{"formula": "BAs with 10^19.15 beryllium dopant atoms per cubic centimetre, synthesized at 900 °C with the anion share set to 0.5", "xc": "HSE06 (33% exact exchange in cubic BN) defect energies in mass action", "log10 of the holes per cm³": 19.15, "supersaturation [eV]": 0.0594}
{"formula": "H₂O₂Ra", "sg": "No. 5", "xc": "hybrid DFT (HSE06)", "calculated band gap [eV]": 5.45}
{"formula": "Pd₃Au on Ir(111)", "xc": "RPBE with the computational hydrogen electrode", "overpotential of oxygen reduction [V]": 0.528, "overpotential of hydrogen evolution [V]": 0.01}
{"formula": "cubic YHO", "sg": "F-43m", "xc": "r2SCAN+D4", "energy of formation [eV per atom]": -2.55}